AuCu7Sn8 [P-3m1], V_Cu^{0} (site 4 of 4), vs. pure elements, 48 atoms/cell; hybrid DFT (HSE06) (remark: doubtful: it includes the strain energy of another functional's geometry); formation energy E_f: 0.55 eV
ordered Sn0.125Ge0.125Si0.75 [P3m1], Ge_Sn^{0}, vs. pure elements, 32 atoms/cell; DFT (r2SCAN); formation energy E_f: -0.55 eV